Computed values

Ga3AlP3N [Pmm2] | mBEEF (remark: doubtful: it includes the strain energy of another functional's geometry) | alloy formation enthalpy from the Pmm2 parent compounds Ga3AlN4 and Ga3AlP4 117.7 meV atom⁻¹